Simulation summary

We ran PBEsol on NiRu7 (P-6m2) (-0.5% biaxial strain in the (10-10) plane) and found that its DOS within ~0.2 eV of E_F is 1.094 states/eV per atom, its strain-induced change in total energy is 1.456 meV atom⁻¹ and its average in-plane stress (tensile positive) is -3.295 GPa.
We ran LAK on Mn₆Al₂O (manganese aluminum oxide) (P3̄m1) and found that its net magnetic moment μ is 2.4 μB/atom.
When the Zr-Pd-Ni-Al compound Zr₃Pd₂NiAl₃ (P6̄2m) (under uniaxial strain of -1% in the [112̄0] direction) is calculated with TASK, the DOS within ~0.2 eV of E_F is 0.369 states/eV per atom.
When the Y-Nb-Ni-Sn compound YNbNi₂Sn₂ (R3m) is calculated with PBEsol, the E_form is -0.6 eV/atom.